crystal  case  functional  remark  highest occupied level relative to vacuum on the atom side [eV]  LUMO energy relative to the vacuum level on the atom's side [eV]
single Mn atom on freestanding 1H-WSe$_{2}$ monolayer with an Se divacancy formed by removing the top and bottom Se atoms of one column  adsorption minimum, periodically repeated 79-atom sheet  HSE06+rVV10 on r2SCAN+rVV10 geometries  -  -5.15  -3.63
one Pt atom on free-standing pristine monolayer h-BN, at 4% biaxial tension  where it lands, in a periodic sheet of 72 atoms  r2SCAN+rVV10  -  -5.58  -3.34
one Bi atom on free-standing monolayer 1T-PtS2 with one S vacancy in the upper face  where it lands from above, in a periodic sheet of 47 atoms  r2SCAN+rVV10  -  -5.84  -5.58
one Ca atom on free-standing monolayer h-BN with a four-atom hole (one N and its three neighbours)  where it lands, in a periodic sheet of 68 atoms  r2SCAN+rVV10  -  -5.95  -5.54
one Pd atom on free-standing monolayer 1H-WSe2 with a vacancy of one W and all its six Se neighbours  where it lands, in a periodic sheet of 74 atoms  r2SCAN+rVV10  the spin state depends on the k-mesh  -5.23  -4.98
one Ta atom on free-standing monolayer 1H-MoS2 with three empty S columns about one ring  where it lands, in a periodic sheet of 75 atoms  HSE06+rVV10 on r2SCAN+rVV10 geometries  -  -5.79  -4.86
lone antimony adatom on suspended monolayer 1H-MoS$_{2}$ with a molybdenum monovacancy  adsorption minimum, periodically repeated 80-atom sheet  r2SCAN+rVV10  -  -5.40  -4.85
single Cr atom on freestanding 1H-MoTe$_{2}$ monolayer with an Te divacancy formed by removing the top and bottom Te atoms of one column  adsorption minimum, periodically repeated 61-atom sheet  r2SCAN+rVV10  -  -4.60  -3.92